[DFT-r2SCAN] Al8Cu3Co3 (P-1), neutral missing Cu atom (10-fold site), 28-atom simulation cell, with respect to the elemental phases: defect formation energy = 1.14 eV
[r2SCAN+SOC] HfTaNb (P3m1), neutral Hf-on-Nb antisite, 27-atom cell, from the pure elements (remark: doubtful: it includes the strain energy of another functional's geometry): defect formation energy = 0.23 eV
[DFT-HSE06] Ga3Ba4Ge (Pmm2), neutral missing Ba atom (next to 8 Ba, 3 Ga and 4 Ge), 32-atom simulation cell, with respect to the elemental phases (remark: doubtful: it includes the strain energy of another functional's geometry): defect formation energy = 2.01 eV
[SevenNet-0 (machine-learned potential)] In3Ga4AsSb6 (Cm), neutral In vacancy (site 1 of 3), 42-atom cell, from the pure elements: defect formation energy = 0.88 eV
[DFT-HSE06] FeLaSi3 (I4mm), neutral missing Fe atom, 25-atom simulation cell, with respect to the elemental phases (remark: doubtful: it includes the strain energy of another functional's geometry): defect formation energy = 0.55 eV
[DFT-HSE06] GaAu6Mg5 (C2/m), neutral Ga-on-Mg antisite defect (next to 8 Au, 2 Ga and 4 Mg), 24-atom simulation cell, with respect to the elemental phases (remark: doubtful: it includes the strain energy of another functional's geometry): defect formation energy = 0.98 eV
[BLYP] KPO2H2 (C2/c), neutral missing O atom, 24-atom simulation cell, with respect to the elemental phases (remark: doubtful: it includes the strain energy of another functional's geometry): defect formation energy = 3.87 eV
[AM05] Ca3YAl8 (P3m1), neutral B interstitial, 36-atom cell, from the pure elements (remark: doubtful: it includes the strain energy of another functional's geometry): defect formation energy = 1.62 eV
[DFT-HSE06] MgZrTiO5 (Cm), neutral O vacancy (site 5 of 10), 48-atom cell, from the pure elements: defect formation energy = 5.65 eV
[r2SCAN+rVV10] InAuBa2O4 (P4/mmm), neutral missing Au atom, 32-atom simulation cell, with respect to the elemental phases: defect formation energy = 2.16 eV
[r2SCAN+rVV10] ordered In0.4Ga0.6P (I-4m2), neutral missing Ga atom (site 2 of 2), 30-atom simulation cell, with respect to the elemental phases: defect formation energy = 4.84 eV
[r2SCAN-L] Ti2HfMgC (P4/mmm), neutral missing Ti atom, 30-atom simulation cell, with respect to the elemental phases (remark: doubtful: it includes the strain energy of another functional's geometry): defect formation energy = 3.30 eV
[DFT-PBEsol] PtRhScY (P4mm), neutral missing Rh atom, 32-atom simulation cell, with respect to the elemental phases: defect formation energy = 1.70 eV
[DFT-PBEsol] ordered Hf0.6Ti0.4C (Immm), neutral missing C atom (site 3 of 3), 30-atom simulation cell, with respect to the elemental phases: defect formation energy = 0.48 eV
[DFT-PBEsol] ordered Hf0.75Ti0.25C (Pmmm), neutral missing Ti atom, 32-atom simulation cell, with respect to the elemental phases: defect formation energy = 8.86 eV
[OFR2] Pd4La2As3P (P-4m2), neutral As-on-Pd antisite defect (site 2 of 3), 40-atom simulation cell, with respect to the elemental phases (remark: doubtful: it includes the strain energy of another functional's geometry): defect formation energy = 1.54 eV
[DFT-PBEsol] Sc4As3S (Cmmm), neutral missing S atom, 32-atom simulation cell, with respect to the elemental phases: defect formation energy = 4.47 eV
[PET-OMat-S (machine-learned potential)] Pt5S4Se5Te (P3m1), neutral missing Pt atom (site 4 of 5), 45-atom simulation cell, with respect to the elemental phases (remark: doubtful: it includes the strain energy of another functional's geometry): defect formation energy = 3.16 eV
[SevenNet-0 (machine-learned potential)] AlZnCuCa (R3m), neutral missing Ca atom, 32-atom simulation cell, with respect to the elemental phases: defect formation energy = 2.18 eV
[r2SCAN+D3(BJ)] InNbHf (I4mm), neutral missing In atom, 27-atom simulation cell, with respect to the elemental phases: defect formation energy = 2.42 eV
[DFT-r2SCAN] CuSbS2 (copper antimony disulphide) (P-1), neutral missing S atom (4-fold site), 32-atom simulation cell, with respect to the elemental phases: defect formation energy = 1.32 eV
[SevenNet-l3i5 (machine-learned potential)] ordered CuS0.5Te0.5 (I-42d), neutral S-on-Te antisite defect, 32-atom simulation cell, with respect to the elemental phases: defect formation energy = -0.06 eV
[SOGGA11] Pd3CaSr2Sb4 (P-4m2), neutral missing Sr atom, 30-atom simulation cell, with respect to the elemental phases (remark: doubtful: it includes the strain energy of another functional's geometry): defect formation energy = 3.78 eV
[DFT-r2SCAN] CuPdLaCa (F-43m), neutral Cu-on-Pd antisite defect, 32-atom simulation cell, with respect to the elemental phases: defect formation energy = 1.32 eV